Computed values

The band of the rock of CH2 bonded to C and N (mixed with the rock of CH3 bonded to C; one mode per cell) at the reacting site before the step (O)2Hf(NEtMe)2* + H2O → (O)2Hf(NEtMe)(OH)* + HNEtMe (earlier: Hf(NEtMe)4 binds at O-H and loses NEtMe as HNEtMe, then the grafted group loses NEtMe as HNEtMe to another O-H) on amorphous SiO₂ with a surface OH density of 4.1 nm⁻² (cell area 1.5 nm²) was studied in r2SCAN+rVV10 (remark: one small patch, and a learned potential made the glass), where its participation of the named motion in the band equals 47 %.